[transition-state theory on rev-vdW-DF2//r²SCAN+rVV10] amorphous HfO2 with 6.7×10¹⁴ OH/cm², reaction O-H* + Hf(NMe2)4 → O-Hf(NMe2)3* + HNMe2 (Hf(NMe2)4 = tetrakis(dimethylamido)hafnium) at a full inhibitor layer of p-toluidine (bound by toluidine + OH* → C7H8N* + H2O; 4.2 per nm²), less one molecule per cell,, 1.19 nm² supercell, gas pressure 10 Pa (remark: not checked against measurements; from a constrained structure, not a true saddle; one patch of a glass that a learned potential made; with estimated vibrations): log10 of the net rate per site in s⁻¹, ignoring competing reactions (150 °C) = -33.4, log10 of the net rate per site in s⁻¹, ignoring competing reactions (250 °C) = -28.0, log10 of the net rate per site in s⁻¹, ignoring competing reactions (350 °C) = -24.4